{"formula": "ordered GaTe0.5S0.5", "sg": "P-3m1, no. 164", "case": "P-3m1 ordered phase, 17% dissimilar pairs", "xc": "rev-vdW-DF2", "E_f [eV/atom]": -0.46}
{"formula": "Fe3Rh2PtNi2", "sg": "Cm, no. 8", "xc": "r2SCAN", "E_f [eV/atom]": -0.09}
{"formula": "Mg3SeTe2", "sg": "P-3m1, no. 164", "xc": "LDA", "E_f [eV/atom]": -1.01}
{"formula": "PbSe", "sg": "Cmcm", "xc": "LDA", "remark": "doubtful: it includes the strain energy of another functional's geometry", "E_f [eV/atom]": -0.47, "measured": "PbSe (Fm-3m): formation enthalpy -102.93 kJ/mol"}
{"formula": "LaAgF4", "sg": "P4/mmm, no. 123", "xc": "PET-MAD-S 1.6 (machine-learned potential)", "E_f [eV/atom]": -3.35}
{"formula": "Mo2PtS6", "sg": "P-3m1", "xc": "revTPSS", "remark": "doubtful: it includes the strain energy of another functional's geometry", "E_f [eV/atom]": -0.44}
{"formula": "C2H9N4O4P", "sg": "Cc", "xc": "LDA", "remark": "doubtful: it includes the strain energy of another functional's geometry", "E_f [eV/atom]": -1.00}
{"formula": "PbSnTe2", "sg": "P-1, no. 2", "case": "ordered P-1 structure", "xc": "HSE06", "remark": "doubtful: it includes the strain energy of another functional's geometry", "E_f [eV/atom]": -0.33}
{"formula": "Sc3TiPd12", "sg": "P-3m1, no. 164", "xc": "HSE06", "E_f [eV/atom]": -0.96}
{"formula": "Y6In2N", "sg": "Fm-3m, no. 225", "xc": "PBEsol", "E_f [eV/atom]": -0.74}
{"formula": "Na2O", "sg": "P-3m1, no. 164", "xc": "PBEsol", "E_f [eV/atom]": -1.07, "measured": "Na2O (α, cubic): formation enthalpy -418 kJ/mol, or -1.44 eV/atom (298 K)"}
{"formula": "LuAl2Ga6", "sg": "P6/mmm, no. 191", "xc": "SevenNet-0 (machine-learned potential)", "E_f [eV/atom]": -0.16}